Simulation summary

We ran HSE06 on CuNiF$_6$ (R$\bar{3}$, rhombohedral) and found that its calculated least direct gap is 1.61 eV.
When KVMoF6 (Pmmm) is calculated with r²SCAN+U, the calculated least direct gap is 1.92 eV.
We ran HSE06 on BaCu$_2$O$_2$ (I4$_1$/amd, tetragonal) and found that its calculated least direct gap is 2.58 eV.
We ran r2SCAN on AcZnPO (P4/nmm, tetragonal) and found that its calculated least direct gap is 0.75 eV.
We ran HSE06 on RbTiF4 (P4/mmm) and found that its calculated least direct gap is 3.34 eV and its density is 3.34 g/cm³.
When BOBr (P63/m) is calculated with HSE06, the calculated least direct gap is 6.24 eV.
We ran r²SCAN0 on AcP$_3$O$_9$ (C222$_1$, orthorhombic) and found that its calculated least direct gap is 8.47 eV, its density is 4.03 g/cm³ and its energy above competing phases is -13 meV/atom.
We ran r²SCAN+U on RbMgFeF6 (Ima2) and found that its calculated least direct gap is 3.83 eV.